DFT results

r2SCAN+rVV10 run on zinc-blende InSb (space group F-43m), Sc on In's site finished: Bader charge of the Sc atom in charge state 0 = 1.59 e
r2SCAN+rVV10 run on five-coordinate site of ScF₃(100), top Sc atom (originally bonded to 5 F) carrying 1 CH3COO (the surface has 1 F fewer), lateral cell area of 1.62 nm² (remark: includes a rearrangement of the surface) finished: Bader partial charge on the scandium atom = 2.27 e, total Bader charge of the ligands = -0.67 e, distance the Sc atom is displaced outwards = 0.06 Å, shortest Sc-surface bond distance, d_min = 2.01 Å, remaining back-bond count of the Sc atom to the surface = 5
r2SCAN run on zinc blende AlP (space group F4̄3m), Sc_Al defect finished: Bader charge of the Sc atom in charge state 0 = 1.72 e
r2SCAN+rVV10 run on wurtzite CdS (space group P6₃mc), Sc_Cd defect finished: Bader charge of the Sc atom in charge state +1 = 1.87 e